Computed values

When B1 scandium mononitride is calculated with LAK, the E$_{form}$ is -2.11 eV atom⁻¹. When ScN (Fm-3m) is measured, the formation enthalpy is -284.5 kJ/mol (single crystal, 298 K). When tetragonal ZrSi$_{4}$Ge$_{5}$ (I-4m2) is calculated with SevenNet-0 (machine-learned potential), the E$_{form}$ is 0.09 eV atom⁻¹. When cubic SnS$_{2}$ (tin(IV) sulfide) (Fd-3m) is calculated with PET-OMAD-S+D3(BJ) (machine-learned potential), the E$_{form}$ is -0.59 eV atom⁻¹. When SnS2 (berndtite, P-3m1) is measured, the formation enthalpy is -153.6 kJ/mol (298 K). We ran rev-vdW-DF2 on tetragonal Cu$_{2}$CdPbS$_{4}$ (P4mm) and found that its E$_{form}$ is -0.16 eV atom⁻¹. We ran GGA-PBE on tetragonal ordered NiSe$_{0.25}$Te$_{0.75}$ (P4mm) (remark: doubtful: it includes the strain energy of another functional's geometry) and found that its E$_{form}$ is -0.18 eV atom⁻¹. When BaPbZr2O6 (Amm2) is calculated with GGA-PBE, the E$_{form}$ is -2.89 eV atom⁻¹. We ran r²SCAN on tetragonal CdGa$_{2}$O$_{4}$ (cadmium gallate) (I-4) and found that its E$_{form}$ is -1.79 eV atom⁻¹. When CdGa2O4 (Fd-3m) is measured, the formation enthalpy is -2.0064 eV/atom (298 K). We ran DFT-LDA on rhombohedral Fe$_{3}$Mn (R-3m) and found that its E$_{form}$ is 0.06 eV atom⁻¹. We ran MACE-MPA-0 (machine-learned potential) on monoclinic ordered Ta$_{0.25}$Nb$_{0.75}$O$_{2}$ (C2/m) and found that its E$_{form}$ is -2.65 eV atom⁻¹. We ran PET-OMat-S (machine-learned potential) on orthorhombic PtAuAg$_{2}$Zn$_{4}$ (Pmmm) (remark: doubtful: it relaxed to a cell whose proportions differ from the given one's by over 8%) and found that its E$_{form}$ is -0.22 eV atom⁻¹. We ran GGA-PBEsol on CoNiGeSi (Pm) and found that its E$_{form}$ is -0.47 eV atom⁻¹. When trigonal ReWS$_{2}$Se$_{2}$ (P3m1) is calculated with GGA-PBE (remark: doubtful: it includes the strain energy of another functional's geometry), the E$_{form}$ is -0.42 eV atom⁻¹.